DFT results

| formula | symmetry | system | functional | result |
|---|---|---|---|---|
| C5H3BrN2O2 | P1 | at 4 GPa | rVV10 | median optical transition energy E_med 5.441 eV |
| strontium aluminum tantalate | P4/mmm, no. 123 | P4/mmm ordering, 33% unlike pairs | r2SCAN meta-GGA | median optical transition energy E_med 9.482 eV; E − E(Fm-3m ordering) 59.96 meV/atom |
| MgCd3SeTe3 | P3m1, no. 156 | (0001) plane strained biaxially by -1.2% | DFT (PBEsol) | median optical transition energy E_med 4.298 eV; strain energy 2.279 meV/atom; mean in-plane stress σ_∥ (positive = tensile) -0.862 GPa |
| BaZrO3 | I4/mcm | - | optPBE-vdW | median optical transition energy E_med 7.972 eV |
| Mg2SnSiAs4 | I-4, no. 82 | (100) plane strained biaxially by +1% | mTASK | median optical transition energy E_med 5.396 eV |
| Na2CdBr4 | Cmmm, no. 65 | uniaxial strain ε = -2.25% along [001] | HSE06+BSE | median optical transition energy E_med 7.335 eV |
| nitrogen | C222_1, no. 20 | - | r2SCAN+D3(BJ) | median optical transition energy E_med 12.07 eV |
| lead-tin yellow type I | I4/mmm, no. 139 | under an applied pressure of 3 GPa | TASK | median optical transition energy E_med 7.283 eV |
| LuScC3N6 | Cm, no. 8 | - | mBJ | median optical transition energy E_med 7.667 eV |
| HfO3 | Cmcm, no. 63 | ε_biax = +1% in the (010) plane, all other strains zero | r2SCAN+D3(BJ) | median optical transition energy E_med 9.986 eV; strain energy 2.217 meV/atom; mean in-plane stress σ_∥ (positive = tensile) 3.611 GPa |
| Fr3KBrCl3 | Amm2 | - | mBEEF | median optical transition energy E_med 11.16 eV |
| BeCu2GeS4 | C2, no. 5 | - | r2SCAN meta-GGA | median optical transition energy E_med 5.458 eV |